{"compound": "β-Si3N4", "space_group": "P63/m", "system": "started as P63", "method": "PBEsol", "total energy with respect to the P63/m structure [meV/atom]": 0.00}